Calculated properties

r2SCAN+rVV10 run on ZrCl4 adsorption complex on hydroxylated α-Al2O3(1-102) (4.1 terminal OH/nm², 4.1 bridging OH/nm²), coverage 0.82 per nm², intact (remark: a bond of the surface opens) finished: length of the shortest adsorbate-to-surface Cl-Al bond = 2.29 Å, length of the shortest adsorbate-to-surface Zr-O bond = 2.19 Å, shortest hydrogen bond donated by surface O-H groups, H···Cl distance = 2.26 Å, largest change in Zr–Cl bond distance upon adsorption = 0.300 Å